{"formula": "yttrium iridium germanide (Y2Ir3Ge)", "sg": "R-3m", "xc": "r2SCAN", "resistivity times mean free path along worst axis [×10⁻¹⁶ Ω m²]": 17.3}